Computed values

According to GGA-PBEsol, Hf2AlN MAX phase has a lowest optical-branch frequency at the BZ center (negative for an imaginary mode) of 58.62 cm-1.
According to GGA-PBEsol, Ir1 Pd2 Zn5 [I4/mmm] has a lowest optical-branch frequency at the BZ center (negative for an imaginary mode) of 88.81 cm-1.
At the GGA-PBEsol level, Sc4 Y1 [I4/m] shows a lowest optical-branch frequency at the BZ center (negative for an imaginary mode) of 111.7 cm-1.
At the EAM (force field) level, TaW3Mo4 [Immm] shows a lowest optical-branch frequency at the BZ center (negative for an imaginary mode) of 85.04 cm-1.
At the PET-OMAD-S (machine-learned potential) level, Mo1 Nb1 Ti1 [P3m1] shows a lowest optical-branch frequency at the BZ center (negative for an imaginary mode) of 167.8 cm-1.
According to GGA-PBEsol, Au1 Ir2 Zn3 [P4/mmm] has a lowest optical-branch frequency at the BZ center (negative for an imaginary mode) of 77.56 cm-1.
According to DFT-LDA, CdSn2S3 [Imm2] (remark: doubtful) has a lowest optical-branch frequency at the BZ center (negative for an imaginary mode) of 33.71 cm-1.
According to MEAM (force field), Fe2 Pt3 [Fdd2] has a lowest optical-branch frequency at the BZ center (negative for an imaginary mode) of 87.48 cm-1.
At the PET-OMat-S (machine-learned potential) level, Al4 Ir1 Ni2 Rh1 [P4/mmm] shows a lowest optical-branch frequency at the BZ center (negative for an imaginary mode) of 81.17 cm-1.
At the SevenNet-0 (machine-learned potential) level, Ru2PtNi [R3m] shows a lowest optical-branch frequency at the BZ center (negative for an imaginary mode) of 45.21 cm-1.
At the GGA-PBEsol level, Mg2CdHgSe4 [Cm] shows a lowest optical-branch frequency at the BZ center (negative for an imaginary mode) of 26.76 cm-1.
According to GGA-PBEsol, Ca1 Ga1 In1 Pd2 [P4/nmm] has a lowest optical-branch frequency at the BZ center (negative for an imaginary mode) of 38.34 cm-1.